First-principles data

compound & case & method & shortest P-Mo distance from the solute [Å] & Bader charge of the P solute [e] & Voronoi volume of the P solute [Å³] \\
\hline
Mo Σ7 (321)[-111] symmetric tilt GB (bcc) containing P & most stable site, one solute atom per 0.93 nm² & r2SCAN meta-GGA & 2.44 & -1.11 & 14.3 \\